Simulation summary

Compound & Case & Functional & Remark & Excess energy per surface area (mean of both faces, relative to the crystal and free HF at 0 K) [J/m²] & Energy relative to the bulk monoclinic (P21/c) phase and free HF at 0 K [meV per cation] \\
\hline
a free-standing (111) film of 5 cation layers cut from cubic P-43m HfO2 & with 1 HF taken up on each face per 44 Å² cell & one-shot HSE06 on r2SCAN+rVV10 orbitals and geometries & not checked against measurements; the film left that phase as it relaxed, and what it became depends on the search & 0.260 & 256.7 \\